First-principles data

| crystal | symmetry | system | functional | DOS within ~0.4 eV of EF [states/eV per atom] |
|---|---|---|---|---|
| V₂Co₃NiSi₆ | #160 | neutral missing silicon atom (site 3 of 6), 36-atom supercell | HISS | 0.264 |